We ran DFT-PBEsol on As5GaIn6N2 [#160] and found that its density is 5.862 g/cm³, its mean distance to the nearest neighbour is 2.398 Å, its lattice constant a is 4.026 Å, its lattice constant c is 70.31 Å and its mean distance from the N site to its 4 nearest neighbours is 2.325 Å.